DFT results

formula & space group & case & theory & remark & result \\
\hline
bixbyite Y2O3 & - & Hf–H defect pair (Hf_Y–H_i), charge +1, spin 1/2, on the Y site with 6 O at a mean 2.28 Å, about C1 symmetry, nucleus: O with 4 Y at 2.26 to 2.33 Å and 1 H at 2.42 Å, 2.42 Å from the atom with the most spin & DD-PBE0 on HSE06 geometries & this charge is never the stable one & Fermi contact hyperfine coupling a_iso of ¹⁷O -21.1 MHz; anisotropic ¹⁷O hyperfine coupling constant b (A∥ = a + 2b) -13.7 MHz; ¹⁷O quadrupolar coupling constant CQ -1.26 MHz; Voronoi spin population of the atom 0.079 electrons \\
HfZrO4 & Pc & F on O's site next to Y on Zr's site, polar orthorhombic phase, Hf and Zr in alternate (001) planes, charge +1, spin 1/2, on the O site with 1 Hf and 2 Zr at a mean 2.11 Å, about C1 symmetry, nucleus: O with 2 Hf at 2.05 to 2.29 Å and 1 Zr at 2.17 Å, 2.39 Å from the atom with the most spin & DFT-HSE06 & a lower, rearranged state exists & Fermi contact hyperfine coupling a_iso of ¹⁷O -34.7 MHz; anisotropic ¹⁷O hyperfine coupling constant b (A∥ = a + 2b) -42.0 MHz; ¹⁷O quadrupolar coupling constant CQ -4.19 MHz; η_EFG 0.45; Voronoi spin population of the atom 0.255 electrons; atomic s spin population ρs (PAW sphere) 0.006 electrons \\
alpha-Al2O3 & - & Hf–Si defect pair (Hf_Al–Si_Al), charge -1, spin 1/2, about C3 symmetry, nucleus: O with 3 Al at 1.85 to 1.95 Å and 1 Si at 1.87 Å, 1.87 Å from the atom with the most spin, mean of 3 alike & DD-PBE0 on HSE06 geometries & this charge is never the stable one & Fermi contact hyperfine coupling a_iso of ¹⁷O -94.2 MHz; anisotropic ¹⁷O hyperfine coupling constant b (A∥ = a + 2b) -12.9 MHz; ¹⁷O quadrupolar coupling constant CQ 2.03 MHz; Voronoi spin population of the atom 0.088 electrons \\
monoclinic HfO2 & P21/c & Lu on Hf's site next to a vacancy of O, charge 0, spin 1/2, on the O site with 3 Hf at a mean 2.08 Å, about C1 symmetry, nucleus: O with 3 Hf at 2.10 to 2.26 Å and 1 Lu at 2.27 Å, 4.48 Å from the atom with the most spin & r2SCAN on HSE06 geometries & in a test radical the isotropic part was over 25% off the all-electron value & Fermi contact hyperfine coupling a_iso of ¹⁷O -12.9 MHz; anisotropic ¹⁷O hyperfine coupling constant b (A∥ = a + 2b) -4.03 MHz \\
m-ZrO2 & - & Cl–Hf defect pair (Cl_O–Hf_Zr), charge 0, spin 1/2, on the O site with 3 Zr at a mean 2.09 Å, about C1 symmetry, nucleus: O with 4 Zr at 2.10 to 2.30 Å, 2.1 Å from the atom with the most spin & PBEsol on HSE06 geometries & - & Fermi contact hyperfine coupling a_iso of ¹⁷O 2.37 MHz; anisotropic ¹⁷O hyperfine coupling constant b (A∥ = a + 2b) -5.69 MHz; ¹⁷O quadrupolar coupling constant CQ -0.36 MHz; Voronoi spin population of the atom 0.065 electrons \\
monoclinic Ga2O3 & - & Fe–Ge defect pair (Fe_Ga–Ge_Ga), charge +1, spin 5/2, on the Ga site with 4 O at a mean 1.84 Å and the Ga site with 6 O at a mean 2.00 Å, about C1 symmetry, nucleus: O with 2 Ga at 1.84 to 1.93 Å and 1 Fe at 1.95 Å, 1.95 Å from the atom with the most spin & r2SCAN on HSE06 geometries & in a test radical the isotropic part was over 25% off the all-electron value & Fermi contact hyperfine coupling a_iso of ¹⁷O -15.4 MHz; anisotropic ¹⁷O hyperfine coupling constant b (A∥ = a + 2b) -2.36 MHz \\
A-La2O3 & - & O–O defect pair (O_i–O_i), charge -1, spin 1/2, about C1 symmetry, nucleus: O with 1 O at 1.44 Å and 4 La at 2.47 to 3.11 Å, part of the defect, 4.31 Å from the atom with the most spin & DFT-HSE06 & this charge is never the stable one & Fermi contact hyperfine coupling a_iso of ¹⁷O -0.19 MHz; anisotropic ¹⁷O hyperfine coupling constant b (A∥ = a + 2b) 0.17 MHz; ¹⁷O quadrupolar coupling constant CQ -17.9 MHz; η_EFG 0.05; Voronoi spin population of the atom 0.000 electrons; p contribution to the site's PAW-sphere spin magnetisation 0.001 electrons \\
rutile SnO2 & - & Ca incorporated on the Sn sublattice (Ca_Sn), charge -1, spin 1/2, about Cs symmetry, nucleus: O with 3 Sn at 2.07 to 2.10 Å, 2.84 Å from the atom with the most spin, mean of 2 alike & PBEsol on HSE06 geometries & - & Fermi contact hyperfine coupling a_iso of ¹⁷O -0.67 MHz; anisotropic ¹⁷O hyperfine coupling constant b (A∥ = a + 2b) -6.20 MHz; ¹⁷O quadrupolar coupling constant CQ 5.74 MHz; Voronoi spin population of the atom 0.038 electrons \\
MgO (magnesium oxide) & - & F–vacancy defect pair (F_O–V_Mg), charge +1, spin 1, about Cs symmetry, nucleus: O with 5 Mg at 2.12 to 2.23 Å, with the most spin & DFT-HSE06 & HSE06, which gave the structure, may spread the hole too far & Fermi contact hyperfine coupling a_iso of ¹⁷O -22.9 MHz; anisotropic ¹⁷O hyperfine coupling constant b (A∥ = a + 2b) -56.6 MHz; ¹⁷O quadrupolar coupling constant CQ -14.3 MHz; η_EFG 0.02; Voronoi spin population of the atom 0.767 electrons; atomic s spin population ρs (PAW sphere) 0.012 electrons \\
quartz (SiO2) & P3_221 & S–H defect pair (S_O–H_i), charge 0, spin 1/2, about C1 symmetry, nucleus: O with 2 Si at 1.61 Å, 2.57 Å from the atom with the most spin & DFT-HSE06 & this charge is never the stable one & Fermi contact hyperfine coupling a_iso of ¹⁷O -7.38 MHz; anisotropic ¹⁷O hyperfine coupling constant b (A∥ = a + 2b) -3.28 MHz; ¹⁷O quadrupolar coupling constant CQ -5.57 MHz; η_EFG 0.22; Voronoi spin population of the atom 0.018 electrons; atomic s spin population ρs (PAW sphere) 0.001 electrons \\
wurtzite ZnO & P63mc & Rh on Zn's site, charge +2, spin 1/2, about Cs symmetry, nucleus: O with 1 Rh at 1.89 Å and 3 Zn at 2.06 to 2.11 Å, 1.89 Å from the atom with the most spin & DFT-HSE06 & - & Fermi contact hyperfine coupling a_iso of ¹⁷O -8.24 MHz; anisotropic ¹⁷O hyperfine coupling constant b (A∥ = a + 2b) -15.3 MHz; ¹⁷O quadrupolar coupling constant CQ -8.27 MHz; η_EFG 0.50; Voronoi spin population of the atom 0.075 electrons; atomic s spin population ρs (PAW sphere) 0.001 electrons \\
alpha-quartz GeO2 & P3121 & Al on Ge's site, charge 0, spin 1/2, about C1 symmetry, nucleus: O with 1 Al at 1.70 Å and 1 Ge at 1.71 Å, 2.77 Å from the atom with the most spin & PBEsol on HSE06 geometries & HSE06, which gave the structure, may spread the hole too far & Fermi contact hyperfine coupling a_iso of ¹⁷O -2.19 MHz; anisotropic ¹⁷O hyperfine coupling constant b (A∥ = a + 2b) -14.4 MHz; ¹⁷O quadrupolar coupling constant CQ -5.36 MHz; Voronoi spin population of the atom 0.095 electrons \\